Computed values

r2SCAN run on CoSr2Ge (R3m, rhombohedral) (remark: doubtful) finished: Fermi-surface average of vF = 2.965 10⁵ m/s
HSE06 run on B2 lead selenide, 4 GPa finished: Fermi-surface average of vF = 6.260 10⁵ m/s
v2-sregTM run on V2MoNi (P4/mmm), at 3 GPa (remark: doubtful) finished: Fermi-surface average of vF = 2.393 10⁵ m/s
v2-sregTM run on WNbB2 (Amm2, orthorhombic) (remark: doubtful) finished: Fermi-surface average of vF = 5.900 10⁵ m/s
HSE12s run on SnTi3 (Pm-3m, cubic), +0.8% equibiaxial strain in (001) finished: Fermi-surface average of vF = 2.266 10⁵ m/s, strain energy = 0.749 meV/atom, ⟨σ∥⟩ (tension positive) = 0.847 GPa
LDA run on InCuAg2 (P3m1, trigonal) finished: Fermi-surface average of vF = 10.62 10⁵ m/s
MS-PBEl run on HfSc2Cu (P4/mmm) (remark: doubtful) finished: Fermi-surface average of vF = 2.585 10⁵ m/s
rSCAN run on γ-zirconium monohydride, -0.8% equibiaxial strain in (001) (remark: doubtful) finished: Fermi-surface average of vF = 3.383 10⁵ m/s
HSE06 run on CuTa (Pm-3m, cubic) (remark: doubtful) finished: Fermi-surface average of vF = 4.152 10⁵ m/s
rev-vdW-DF2 run on Te2Se (P-3m1, trigonal) finished: Fermi-surface average of vF = 6.634 10⁵ m/s, ΔE relative to P63mc = -3.89 meV/atom
MS1 run on WC (P63/mmc) (remark: doubtful) finished: Fermi-surface average of vF = 3.736 10⁵ m/s
r2SCAN run on PtPdCdIn (Pmmm) (remark: doubtful) finished: Fermi-surface average of vF = 8.289 10⁵ m/s